Calculated properties

## Au2InBS4 in I-4, cell parameters taken from Ag2InBS4
r2SCAN meta-GGA results
calculated energy gap: 0.3 eV

## Hf3TaC2N2 in R-3m
PET-OMat-S (machine-learned potential) results
remark: without LO-TO splitting
highest phonon wavenumber at q = 0 (without LO–TO splitting): 647 1/cm

## Ta2B in I4/mcm
r2SCAN-L results
reflectance at 589 nm: 50.53 %
n(589 nm): 3.916
optical constant k at λ = 589 nm: 2.739
n(193 nm): 2.489
optical constant k at λ = 193 nm: 2.108

## WNb6 in I4/mmm
DFT (PBEsol) results
remark: doubtful
electronic density of states near the Fermi level (within about 0.2 eV): 1.251 states/eV per atom

## CsKReBr6 in F-43m
HISS results
remark: not the ground state
maximum atom-resolved spin moment: 2.105 μB

## Ba2PtNiS6 in Fm-3m, at 3 GPa
r2SCAN meta-GGA results
electronic density of states near the Fermi level (within about 0.2 eV): 1.022 states/eV per atom

## NaSbO3 in Cmcm, +2% uniaxial strain along [010]
r2SCAN meta-GGA results
calculated Eg (direct): 1.483 eV
expt.: unstrained NaSbO3 (ilmenite, R-3): band gap 3.6 eV

## Ir7Hg in Fm-3m, (111) plane strained biaxially by -0.5%
DFT (PBEsol) results
electronic density of states near the Fermi level (within about 0.2 eV): 1.033 states/eV per atom
E(ε) − E(0): 1.581 meV/atom
average in-plane stress (tensile positive): -3.450 GPa